| crystal | case | theory | remark | result |
|---|---|---|---|---|
| O_i in a-In-Ga-O (In:Ga = 1:1) | where the defect of charge 0 is a peroxide species, first O coordinated to Ga at 1.90 Å and In at 2.18 and 2.53 Å, second to In at 2.13 and 2.43 Å | DD-PBE0 | a learned potential made the glass; not checked against measurements, and a related check on crystals missed; a single hole may be bound too weakly; one site in one model; a lower form of another sort isn't counted | E_CBM - E(2-/1-) 1.98 eV; E(2-/1-) - E_VBM 1.52 eV |
| m-HfO₂ | (C_O–Ti_Hf) defect complex, charge +1, spin 1/2, on the O site with 3 Hf at a mean 2.08 Å, about C1 symmetry, nucleus: Ti with 1 C at 1.96 Å and 6 O at 1.99 to 2.23 Å, part of the defect, 1.96 Å from the atom with the most spin | r²SCAN on HSE06 geometries | transition-metal guests' couplings missed their lab check; this charge is never the stable one; the orbital term is left out, and may be large; in a test radical the isotropic part was over 25% off the all-electron value | ⁴⁷Ti anisotropic hyperfine coupling b (A∥ = a + 2b) 2.52 MHz |
| pristine (0001) facet of α-phase Al₂O₃ | C atom (bonded to H, 2 C and N; one of 2 alike) of intact adsorbed SiH3(NiPr2), adsorbed at a surface density of 0.73 × 10¹⁴ per cm² | PBEsol ΔSCF on r²SCAN+rVV10 geometries | not checked against measurements; at best metastable, as a reacted form is lower | core-level C 1s binding-energy shift (relative to C bonded to H, N and 2 C in gaseous SiH3(NiPr2)) -0.21 eV |
| amorphous In-Zn-O with In:Zn = 1:5 | Zn atom (bonded to 4 O; 3.32 Å from the defect) at an O vacancy (charge +2; the missing O was bonded to 4 Zn; nearest metals Zn at 2.2 Å, Zn at 2.2 Å, Zn at 2.3 Å, Zn at 2.6 Å and In at 2.9 Å) | r2SCAN meta-GGA | not checked against measurements; a learned potential made the glass; without the cell's charged background, about 0.2 eV higher per unit of positive charge; with the core hole its sign may differ | initial-state ΔBE(Zn 1s) vs. the Zn mean in the defect-free film 0.01 eV; change in the atom's initial-state Zn 1s binding energy on introducing the defect -0.20 eV |
| clean Ge(111)-2×2 with adatoms | reaction SiCl4(g) → SiCl3* + Cl* (dissociative adsorption; SiCl3 goes to the Ge rest atom and Cl to the Ge adatom) at an adatom and the nearest rest atom (bare Ge and bare Ge), 1.66 nm² cell | transition-state theory on r²SCAN+rVV10 | this method missed its lab check on barriers | decadic logarithm of the rate per available site in 1/s, from the gas phase over the barrier, at 1 Torr and 300 °C -0.5; decadic logarithm of the rate per available site in 1/s, from the gas phase over the barrier, at 1 Torr and 400 °C -0.2; decadic logarithm of the rate per available site in 1/s, from the gas phase over the barrier, at 1 Torr and 500 °C 0.0; log10 of the surface reaction rate constant in s⁻¹, starting from the adsorbed state, at 300 °C 6.5; log10 of the surface reaction rate constant in s⁻¹, starting from the adsorbed state, at 400 °C 7.3; log10 of the surface reaction rate constant in s⁻¹, starting from the adsorbed state, at 500 °C 7.8 |
| SiO₂ in non-crystalline form | one HF molecule, at one cell's bottleneck, in a ring of 9 Si and 9 O atoms, centred 2.34 Å from the nearest atom of the undisturbed glass, closest contact H to O 1.68 Å | r²SCAN+rVV10 | not checked against measurements; a learned potential made the glass | percolation barrier for permeation through the glass, measured from the free gas -0.03 eV; diffusion barrier (highest point on the lowest-barrier path through the glass, relative to the lowest-energy site) 0.46 eV; ZPE correction to the permeation barrier 0.08 eV |
| gaseous Co(CO)(NO)(thf) | name: carbonyl(nitrosyl)(tetrahydrofuran)cobalt | binary-encounter-Bethe (BEB) theory on Hartree-Fock orbitals with an ωB97M-V threshold | not checked against measurements; its ionization threshold is unsure; Hartree-Fock's electronic state differs from DFT's, so it's rougher; spin-contaminated | Maxwellian-averaged ionization rate coefficient at an electron temperature of 2 eV 6.7e-16 m³/s; Maxwellian-averaged ionization rate coefficient at an electron temperature of 3 eV 3.7e-15 m³/s; Maxwellian-averaged ionization rate coefficient at an electron temperature of 5 eV 2e-14 m³/s; Maxwellian-averaged ionization rate coefficient at an electron temperature of 10 eV 1.1e-13 m³/s |
| diamond cubic Si | (In_Si–Pt_Si) defect complex, net magnetization 1 μB (q = 0), 0 μB (q = -1) | r2SCAN meta-GGA | - | mass-weighted displacement ΔQ between charge states 0 and -1 2.71 amu^½ Å; largest atomic displacement between the 0 and -1 charge states 0.14 angstrom |
| reaction SiH₂I₂* → SiH₂I* + I* on Si-terminated tetragonal WSi₂(112) precovered with 4.8 CH₃ per nm² | slab area 1.24 × 10⁻¹⁴ cm² per cell | r²SCAN+rVV10//rev-vdW-DF2 | the same calculation in rev-vdW-DF2 missed its lab check on clean surfaces' barriers; the surface itself rearranges; the barrier may be too high, as the path starts above the reactants' lowest state; the layer rearranges into a higher form than its reference, and a lower one may exist | Ea of the reverse step, with the products adsorbed apart as the reference 1.58 eV |
| amorphous ZrO₂ on an amorphous SiO₂ substrate | O atom (bonded to 1 Si at 1.63 Å and 2 Zr at 2.20 to 2.26 Å; 4.5 Å from the defect's centre; 0.9 Å into the amorphous ZrO2 from the interface) at an O vacancy (charge 0; 3.1 Å into the amorphous SiO2 from the interface) in a stack | r²SCAN ΔSCF on HSE06 geometries | atoms' shifts narrowly missed their lab check; one small model of the interface | change in the same atom's O 1s binding energy on introducing the defect -0.03 eV |
| •N≡Ga2Al dangling bond with an added F, near the interface of Si₃N₄ on polar-face Al₀.₂₅Ga₀.₇₅N | 1.1 Å into the Al₀.₂₅Ga₀.₇₅N from its (0001̄) nitrogen-face interface with Si₃N₄ (interface 2) | HSE06 hybrid DFT | one site in one model; this method missed its lab check | isotropic hyperfine coupling constant A_iso of the 14N nucleus with the most spin density, charge state +3 33.3 MHz |
| an N vacancy near the interface of SiO2 on GaN(1-100) | 6.2 Å into the GaN from interface 1, at a site bonded to 4 Ga | HSE06 hybrid DFT | one site in one model | total spin magnetic moment (q = 0) 1 Bohr magnetons; nearest Ga–Ga spacing across the vacancy for q = 0 2.94 angstrom; max. Hirshfeld spin per atom (Ga, q = 0) 0.20 Bohr magnetons |
| gaseous ScCl2(OiPr) | name: dichloro(isopropoxo)scandium | binary-encounter-Bethe (BEB) theory on G0W0 levels//ωB97X-D3(BJ) | not checked against measurements | total ionisation cross section σ_ion for 100 eV electrons 20.0 Å²; total ionisation cross section σ_ion for 200 eV electrons 15.9 Å²; total ionisation cross section σ_ion for 500 eV electrons 9.30 Å²; total ionisation cross section σ_ion for 1000 eV electrons 5.63 Å² |
| amorphous In-Ga-Zn oxide (In:Ga:Zn = 1:1:4) | Zn atom (with a share of the trapped electrons; neighbours O at 1.98, 2.04 and 2.07 Å; nearest metal Zn at 2.60 Å; 1.57 Å from the defect) at an O vacancy (charge 0; the missing O was bonded to 4 Zn; nearest metals Zn at 1.6 Å, Zn at 1.9 Å, Zn at 1.9 Å, Zn at 3.0 Å and In at 3.6 Å) | r2SCAN meta-GGA | such values missed their lab check; a learned potential made the glass | C_Q(⁶⁷Zn) 13.9 MHz; quadrupolar asymmetry 0.76 |
| OH adsorbed on Si-terminated PtSi(011) (axes b < a < c) carrying 15.8 preadsorbed Si per nm² | slab area 1.58 × 10⁻¹⁴ cm² per cell | RPBE//rev-vdW-DF2 | the same calculation in rev-vdW-DF2 missed its lab check on clean surfaces; the surface itself rearranges; the layer rearranges into a lower form than its reference; the search may have missed a lower arrangement of the layer | formation energy ΔEf with respect to gaseous H₂O and H₂ -0.96 eV; shift in adsorption energy vs. the clean surface (positive if weaker) 0.25 eV |
| O₂* dissociation to 2 O* on CH₂CHCH₂/Rh(211) at a coverage of 2.8 CH₂CHCH₂/nm² | slab area 1.07 × 10⁻¹⁴ cm² per cell | RPBE//rev-vdW-DF2 | - | activation barrier relative to the adsorbed reactant 0.27 eV; TS energy shift, covered minus clean surface, gas-referenced 0.66 eV |